DFT results

GGA-PBEsol run on Pb2Se5 (No. 1), V_Se⁰ center (site 4 of 5), 35-atom cell, Pb-rich finished: formation energy = 0.07 eV
MACE-MPA-0 (machine-learned potential) run on TiNbCo5Al (No. 123), V_Nb⁰ center, 32-atom cell, from the pure elements finished: formation energy = 3.13 eV